DFT results

Crystal	Space group	Case	Functional	Remark	Weakest principal silicon-29 hyperfine coupling [MHz]	²⁹Si hyperfine parameter A_2 (principal values ordered by magnitude) [MHz]	Silicon-29 hyperfine interaction along the principal axis of strongest coupling [MHz]
diamond cubic Si	Fd-3m	Au on Si's site next to B on Si's site, charge 0, spin 1, about C1 symmetry, nucleus: Si with 3 Si at 2.34 to 2.37 Å and 1 Au at 2.49 Å, 4.07 Å from the atom with the most spin	HSE06	the ground state is unsure; the isotropic part lacks core polarization	-50.0	-50.9	-94.5